Simulation summary

When a C atom (bonded to H, O and 2 C) of intact adsorbed iPrOH on fluorinated monoclinic HfO$_2$(001) surface with 7.6 bridging F atoms per nm² (surface coverage 0.95 nm⁻²) is calculated with r²SCAN on r²SCAN+rVV10 geometries (remark: one of several forms of this termination; the surface is metastable, as it has a lower form), the Bader charge of C (ground state) is 0.43 e, the Bader charge of C (with the core hole, counting its charge) is -0.61 e and the adsorbate's gain of Bader electrons with the core hole (which overstates the charge transfer) is 0.11. When thermal ALD of CuAl2 on Al/Cu-terminated θ-CuAl2(101) from Cu(hfac)2, then AlCl3, then H2 (doses: 10 Pa for 2 s then 100 Pa for 10 s then 100 Pa for 10 s, with 5 s purges, hfac: hexafluoroacetylacetonate) is calculated with a mean-field microkinetic model on r²SCAN+rVV10//rev-vdW-DF2 (worse than guessing on published processes) (remark: this model missed its lab check; the precursor already loosens a ligand as it lands; the model has no sink for the precursor's carbon, so any that stays limits growth; saturation is unsure, as dense layers rebuild the surface; no growth of CuAl2, with solid C favoured; that may be false, as this functional puts deposition too far uphill), the net Al growth per cycle (200 °C) is -0.0060 atoms/nm², the net Cu growth per cycle (200 °C) is 0.00 atoms/nm², the net Al growth per cycle (300 °C) is -0.016 atoms/nm² and the net Cu growth per cycle (300 °C) is 0.022 atoms/nm².